DFT results

- HfSn3O8 (Pmmm), temperature: 300: Boltzmann equation in r²SCAN average lattice thermal conductivity at 300 K (r2SCAN) 31.7 W m-1 K-1, minimum principal component of κph(300 K) from the BTE at the r²SCAN level 24.80 W m-1 K-1, ratio of maximum to minimum directional lattice thermal conductivity at 300 K from the Boltzmann transport equation with the r2SCAN functional 1.79, r2SCAN BTE mode-averaged phonon linewidth normalized by frequency at 300 K 0.87 %, relative coherence contribution to the lattice thermal conductivity at 300 K (BTE, r2SCAN) 1.09 %